Simulation summary

monoclinic hafnium(IV) oxide, H-vacancy pair (H_i–Va_O), on O bonded to 3 Hf at 2.08 Å on average, magnetization 1 μB per cell at charge +2 and 0 μB per cell at charge +1, not the lowest-energy form at charge +1 / DFT (r2SCAN) (remark: one charge is never the lowest (negative U); the pair isn't bound at some charges; the host also self-traps holes; such values missed their lab check) / emission width at 0 K (hole capture at charge +1): 0.48 eV
A-type lanthanum sesquioxide, substitutional Fe impurity at the La site (Fe_La), total magnetization (μB): 6 for q = +3, 7 for q = +2, metastable minimum for q = +3 / HISS (remark: the same atoms are lower as another defect; may be a broken-symmetry spin state; such values missed their lab check) / emission width at 0 K (electron capture at charge +3): 0.44 eV
corundum (aluminum(III) oxide), substitutional As impurity at the Al site (As_Al), net magnetization 0 μB (q = +2), 1 μB (q = +1) / hybrid DFT (HSE06) (remark: one charge is never the lowest (negative U); such values missed their lab check) / emission width at 0 K (electron capture at charge +2): 0.97 eV / emission width at 0 K (hole capture at charge +1): 0.85 eV
diamond cubic Si (Fd-3m), S on Si's site next to Zn on Si's site, net spin 1 μB at charge +1 and 0 μB at charge 0 / HISS (remark: such values missed their lab check) / emission width at 0 K (electron capture at charge +1): 0.18 eV
α-quartz silicon(IV) oxide (P3221), substitutional Tc impurity at the Si site (Tc_Si), total magnetization (μB): 3 for q = -2, 4 for q = -3, metastable minimum for q = -2 / hybrid DFT (HSE06) (remark: an unsure charge correction; such values missed their lab check) / emission width at 0 K (hole capture at charge -3): 0.60 eV
wurtzite aluminium nitride, interstitial Al (Al_i), net magnetization 1 μB (q = +2), 0 μB (q = +1) / DD-r2SCAN (remark: one charge is never the lowest (negative U); such values missed their lab check) / emission width at 0 K (electron capture at charge +2): 0.46 eV / emission width at 0 K (hole capture at charge +1): 0.51 eV
alpha-gallium mononitride, vacancy-S pair (Va_N–S_N), net magnetization 1 μB (q = +1), 0 μB (q = 0) / HISS (remark: such values missed their lab check) / emission width at 0 K (hole capture at charge 0): 0.41 eV
rutile TiO2 (P42/mnm), Os on Ti's site, net spin 0 μB at charge +4 and 1 μB at charge +3 / hybrid DFT (HSE06) (remark: an unsure charge correction; depends on the cell's size; such values missed their lab check) / emission width at 0 K (electron capture at charge +4): 0.47 eV
4H-SiC (P63mc), vanadium (V, which isn't a vacancy) on Si's site next to interstitial H, on the quasi-cubic site of Si, net spin 0 μB at charge +2 and 1 μB at charge +1 / DFT (r2SCAN) (remark: such values missed their lab check) / emission width at 0 K (electron capture at charge +2): 0.33 eV
wurtzite ZnO (P63mc), As on O's site, net spin 2 μB at charge +1 and 1 μB at charge 0 / DD-r2SCAN (remark: such values missed their lab check) / emission width at 0 K (electron capture at charge +1): 0.36 eV
zinc-blende gallium monoarsenide (F-43m), vacancy-O pair (Va_Ga–O_As), net magnetization 1 μB (q = -1), 0 μB (q = -2) / DD-r2SCAN (remark: such values missed their lab check) / emission width at 0 K (electron capture at charge -1): 0.15 eV / emission width at 0 K (hole capture at charge -2): 0.08 eV
beta-trisilicon tetranitride, Hf-C pair (Hf_Si–C_Si), net magnetization 0 μB (q = 0), 1 μB (q = -1) / DFT (r2SCAN) (remark: such values missed their lab check) / emission width at 0 K (electron capture at charge 0): 0.49 eV / emission width at 0 K (hole capture at charge -1): 0.63 eV
zinc-blende boron monoarsenide, H in an interstitial position (H_i), total magnetization (μB): 1 for q = 0, 0 for q = -1, metastable minimum for q = 0 / HISS (remark: such values missed their lab check) / emission width at 0 K (electron capture at charge 0): 0.34 eV / emission width at 0 K (hole capture at charge -1): 0.13 eV
bixbyite diindium trioxide (Ia-3), substitutional Ag impurity at the In site (Ag_In), In site with O coordination number 6 and average bond distance 2.18 Å, supercell moment 0 μB for charge +2, 1 μB for charge +1 / HISS (remark: a lower electronic state was found; such values missed their lab check) / emission width at 0 K (electron capture at charge +2): 0.50 eV
hafnium zirconate (HfZrO4) (Pc), vacancy-Ga pair (Va_O–Ga_Hf), at an O site coordinated by 2 Hf and 1 Zr (mean distance 2.11 Å), magnetic moment 1 μB in charge state -2 and 0 μB in charge state -3 / HISS (remark: it has rearranged away from the named sites; the host also self-traps holes; such values missed their lab check) / emission width at 0 K (hole capture at charge -3): 0.46 eV
rock-salt magnesium monoxide, substitutional C impurity at the O site (C_O), net magnetization 2 μB (q = 0), 1 μB (q = -1) / DFT (r2SCAN) (remark: such values missed their lab check) / emission width at 0 K (electron capture at charge 0): 0.67 eV / emission width at 0 K (hole capture at charge -1): 0.65 eV
diamond (carbon), divacancy (Va_C–Va_C), net magnetization 1 μB (q = +1), 2 μB (q = 0) / HISS (remark: the spin is unsure; such values missed their lab check) / emission width at 0 K (electron capture at charge +1): 0.24 eV / emission width at 0 K (hole capture at charge 0): 0.21 eV
monoclinic zirconium(IV) oxide (P21/c), substitutional As impurity at the Zr site (As_Zr), net magnetization 0 μB (q = +1), 1 μB (q = 0) / hybrid DFT (HSE06) (remark: one charge is never the lowest (negative U); one vibration describes it poorly; the host also self-traps holes; such values missed their lab check) / emission width at 0 K (hole capture at charge 0): 0.48 eV
rutile germanium(IV) oxide, substitutional W impurity at the Ge site (W_Ge), net magnetization 0 μB (q = +2), 1 μB (q = +1) / DD-r2SCAN (remark: such values missed their lab check) / emission width at 0 K (electron capture at charge +2): 0.60 eV / emission width at 0 K (hole capture at charge +1): 0.59 eV
beta-Ga2O3 (C2/m), Li on Ga's site next to interstitial H, on the Ga site with 4 O neighbours at a mean 1.84 Å, net spin 1 μB at charge 0 and 0 μB at charge -1 / DD-r2SCAN (remark: such values missed their lab check) / emission width at 0 K (electron capture at charge 0): 0.63 eV
indium gallium zinc oxide (InGaZnO4) (P2/m), N-Li pair (N_O–Li_Zn), cations ordered, O site, first shell of 2 Ga + 2 Zn with mean distance 2.03 Å, m_tot = 0 μB at q = 0 and 1 μB at q = -1, metastable (not lowest-energy) state at q = 0 / DFT (r2SCAN) (remark: one charge is never the lowest (negative U); a lower electronic state was found; one charge would lose its carrier to a band; such values missed their lab check) / emission width at 0 K (electron capture at charge 0): 0.38 eV
zinc-blende SiGe (F-43m), vacancy of Ge next to interstitial H, an ordered alloy, net spin 1 μB at charge 0 and 0 μB at charge -1 / HISS (remark: the same atoms are lower as another defect; the spin is unsure; such values missed their lab check) / emission width at 0 K (electron capture at charge 0): 0.08 eV / emission width at 0 K (hole capture at charge -1): 0.07 eV
rutile O<sub>2</sub>Sn, Re-for-Sn substitution, net spin 0 μB at charge +3 and 1 μB at charge +2 / DFT (r2SCAN) (remark: one charge would lose its carrier to a band; such values missed their lab check) / emission width at 0 K (electron capture at charge +3): 0.47 eV
c-boron nitride, interstitial B (B_i), total magnetization (μB): 0 for q = +1, 1 for q = 0, metastable minimum for q = 0 / DD-r2SCAN (remark: such values missed their lab check) / emission width at 0 K (electron capture at charge +1): 0.46 eV / emission width at 0 K (hole capture at charge 0): 0.74 eV
wurtzite beryllium monoxide, vacant O site (Va_O), net magnetization 0 μB (q = 0), 1 μB (q = -1) / HISS (remark: one charge is never the lowest (negative U); such values missed their lab check) / emission width at 0 K (hole capture at charge -1): 0.93 eV
tetragonal strontium titanium trioxide, substitutional Re impurity at the Ti site (Re_Ti), net magnetization 0 μB (q = +3), 1 μB (q = +2) / DD-r2SCAN (remark: depends on the cell's size; may include a distortion of the host itself; such values missed their lab check) / emission width at 0 K (hole capture at charge +2): 0.56 eV